Calculated properties

| Compound | Case | Functional | Remark | Result |
|---|---|---|---|---|
| Ag at the interface of a Σ13 (510)[001] symmetric tilt bicrystal of fcc Cu | substituted for Cu, areal solute concentration 3.07 atoms/nm² | r²SCAN | - | shortest Ag–Cu interatomic distance 2.65 Å; Ag solute Bader net charge -0.03 e; dilation normal to the GB plane relative to the clean GB 0.09 Å |
| θ-CuAl2 symmetric tilt grain boundary (101)[010] with substitutional Ag on Al sites | 4.34 at/nm² of solute | r²SCAN | a lower structure of the clean boundary exists | shortest Ag–Cu interatomic distance 2.57 Å; shortest Ag–Al interatomic distance 2.82 Å; Ag solute Bader net charge -0.49 e; dilation normal to the GB plane relative to the clean GB 0.10 Å |